{"compound": "CdHgZn3Te5", "space_group": "R3m, no. 160", "method": "r2SCAN-L", "remark": "doubtful: it includes the strain energy of another functional's geometry", "formation energy [eV/atom]": -0.4}
{"compound": "Cu2CdSiS2Se2", "space_group": "Fmm2, no. 42", "method": "r2SCAN", "theoretical smallest direct gap [eV]": 1.100}
{"compound": "CoNiSi", "space_group": "P63/mmc, no. 194", "method": "r2SCAN", "formation energy [eV/atom]": -0.4}
{"compound": "Rb2TeBr2Cl2I2", "space_group": "C2/m, no. 12", "system": "ε_[010] = -4.5%, uniaxial", "method": "HSE06", "lattice constant a [Å]": 11.12, "lattice constant b [Å]": 10.81, "lattice constant c [Å]": 7.910, "density [g/cm³]": 3.699, "mean distance to the nearest neighbour [Å]": 2.855, "shortest distance from I to its first shell of neighbours [Å]": 2.922}
{"compound": "L10 CoPt", "system": "-0.75% (001) biaxial strain", "method": "HSE06", "theoretical band gap [eV]": 0.0, "measured": "unstrained CoPt (phase not stated): band gap = 0 eV (metallic, no gap)"}
{"compound": "MnPt2Ni3", "space_group": "Pmmm, no. 47", "system": "external pressure of 8 GPa", "method": "PBEsol", "remark": "doubtful", "magnetic moment [μB/atom]": 0.6}
{"compound": "Au2Al2SeS3", "space_group": "C2, no. 5", "method": "r2SCAN", "hole mass (harmonic mean over directions) [m_e]": 0.720, "shear modulus (Hill average) [GPa]": 17.87, "Young's modulus (Hill average) [GPa]": 45.91, "Poisson's ratio (Hill average)": 0.284, "longitudinal speed of sound in a polycrystal [km/s]": 3.163}
{"compound": "MgAu5Zn2", "space_group": "I4/mmm, no. 139", "method": "PBEsol", "theoretical band gap [eV]": 0.0}